Computed values

a-InGaZnO4, Ga atom (bonded to 4 O; 2.47 Å from the defect) at an O vacancy holding two H (charge 0; as one H on metal and a hydroxyl; the missing O was bonded to 3 In; nearest metals In at 2.0 Å, In at 2.2 Å, In at 2.3 Å, Zn at 3.0 Å and In at 3.2 Å) by HSE06 on r2SCAN geometries (remark: such values missed their lab check; a learned potential made the glass; includes a lasting rearrangement of the glass) => ⁷¹Ga quadrupolar coupling constant C_Q 19.8 MHz
aqueous [TiF5(OH)]²⁻/[TiF5(H2O)]²⁻ couple with H⁺ uptake by r2SCAN-D4/SMD//B3LYP-D4 with 12 explicit outer waters (remark: the method's mean absolute error on like measurements is 0.30 V) => standard potential E° vs. SHE -0.79 V
indiffusion of atomic hydrogen at the silicon/titanium-terminated Ti5Si3(0001) surface, 2.1 H atoms/nm², from its most stable site on the surface to that up to 2.15 Å deep, no tunneling by BEEF-vdW + harmonic transition-state theory on rescaled rev-vdW-DF2 geometries and vibrations (remark: not checked against measurements) => log10 of the rate coefficient in 1/s at 200 °C 4.5, log10 of the rate coefficient in 1/s at 300 °C 6.1, log10 of the rate coefficient in 1/s at 400 °C 7.2
Si, carbon-carbon pair (CSi–CSi), net spin 0 μB at charge 0 and 1 μB at charge -1 by DD-r2SCAN (remark: the spin is unsure; may be a broken-symmetry spin state; the pair isn't bound at some charges) => offset ΔQ of the potential energy curve minima for charge states 0 and -1 0.79 amu^½ Å, largest atom displacement on changing charge state, 0/-1 0.09 Å
initially clean Cu(111) with 9.1 H atoms added per nm², recoil ejection of Cu from the surface, kick along the outward normal to the Cu atom, which has 9 Cu-Cu and 2 Cu-H bonds to the surface and lies 0.93 Å below the highest atom, 0.66 nm² cell at 0 K by r2SCAN molecular dynamics (remark: this method missed its lab check on differences between elements' cohesive energies; it probably has to squeeze past another atom) => threshold recoil energy 5.21 eV, ratio of threshold recoil energy to frozen-atom removal energy 1.04
NiCl2···GeH3 pre-reaction complex for gas-phase abstraction leading to NiCl + GeH3Cl, doublet by ωB97X-D3(BJ) => scissile Ni–Cl bond distance 2.08 Å, Ni-Cl MBO (bond broken on reaction) 0.96, d(Ge–Cl) for the bond formed by the reaction 3.07 Å, germanium-chlorine bond order from Mayer analysis for the bond that the reaction forms 0.12
H interstitial in amorphous Ga-Sn-O (Ga:Sn = 1:1), mean over sites by HSE06 (relaxed in HSE06) (remark: a learned potential made the glass; not checked against measurements; in r2SCAN it would probably ionise first at some sites) => lowest saddle-point energy relative to the initial site for one H hop between metals, q = -1 1.16 eV
amorphous oxide of In and Ga in the atomic ratio 1:1, Ga atom (bonded to 4 O; 3.79 Å from the defect) at an O vacancy holding one H (charge +1; as H on metal; the missing O was bonded to 3 In and 1 Ga; nearest metals Ga at 1.9 Å, In at 2.3 Å, In at 2.6 Å, In at 2.7 Å and Ga at 3.6 Å) by r2SCAN meta-GGA (remark: not checked against measurements; a learned potential made the glass; without the cell's charged background, about 0.2 eV higher per unit of positive charge; with the core hole its sign may differ) => initial-state Ga 1s binding energy relative to the average for gallium in the defect-free film 0.62 eV, change in the atom's initial-state Ga 1s binding energy on introducing the defect 0.03 eV
amorphous Si28B24N54C8H10 cell representing SiBCN with 8 at.% H, one NO molecule, at one cell's bottleneck, in a ring of 5 Si, 2 B and 7 N atoms, centred 1.27 Å from the nearest atom of the undisturbed glass, closest contact N to H 2.08 Å by transition-state theory on r2SCAN+rVV10 (remark: not checked against measurements; the glass is a bond-switching model; the search can miss sites where the gas takes an electron or reacts; for the intact gas, which may also react with the glass; uncertain by an order of magnitude or more; a real film may be far more permeable) => log10 of that cell's dilute-gas permeability in mol/(m s Pa) at 200 °C -24.1, log10 of that cell's dilute-gas permeability in mol/(m s Pa) at 400 °C -21.6
freestanding (100)-oriented tetragonal Hf0.5Zr0.5O2 (P42/nmc) thin film with a thickness of 8 cation layers, indexed on a 3.6 × 3.6 × 5.2 Å cell, Hf and Zr in alternate planes, with 1 × (O added as a peroxide) on each face per 37 Å² cell by r2SCAN+rVV10 (remark: not checked against measurements; it may have no barrier to the lower form; only metastable) => CN_eff (cation layer 7 from the higher-E_vac side) 7.2, CN_eff (cation layer 8 from the higher-E_vac side) 5.7
Cu diffusion in the Ru bulk by RPBE+D4 (remark: the same calculation in r2SCAN missed its lab check) => Em(Cu_Ru–V_Ru) 2.09 eV
bare Al(111), surface Al atom (bonded to 8 Al, and to 2 O of the adsorbate; 0.2 Å above the adsorbate-free surface's top heavy atom) beside reacted dicobalt hexacarbonyl tert-butylacetylene (rearranged), coverage 0.91 per nm² by r2SCAN on r2SCAN+rVV10 geometries (remark: other products may be lower) => Q_Bader of Al (ground state) 1.03 e, Q_Bader of Al (final state, incl. core-hole charge) 0.15 e